DFT results

Calculations on the reaction Al(iBu)3 → Al(iBu)2* + iBu* (Al(iBu)3 = triisobutylaluminium) at a full inhibitor layer of butanethiol (bound by BuSH → C4H9S* + ½ H2; 6.1 per nm²), less one molecule per cell, on clean tungsten (110) surface (1.48 nm² cell, gas at 10 Pa) with transition-state theory on r2SCAN+rVV10 (remark: not checked against measurements; from a constrained structure, not a true saddle; the inhibitors move aside, over an unknown barrier; the reference layer relaxed to a lower form; with estimated vibrations) yield a base-10 logarithm of the Arrhenius A factor for reaction from the adsorbed precursor state in s⁻¹ at 250 °C of 11.8 and a log10(k/s⁻¹) from the adsorbed state at 250 °C of -46.6.